Computed values

Formula, Space group, Method, Remark, Formation energy [eV per atom]
ordered W0.5Mo0.5Se2, "P21/m, no. 11", SCAN, doubtful: it includes the strain energy of another functional's geometry, -0.50